Simulation summary

PtAl2 in Fm-3m, free-standing 0.46 nm diameter [110] nanowire, 4 atoms per repeat, as Al3Pt, in a competing spin state with moments of up to 0.04 μB that sum to 0.1 μB; r²SCAN; relative energy per 4-atom cell (above its nonmagnetic state) -0.003 eV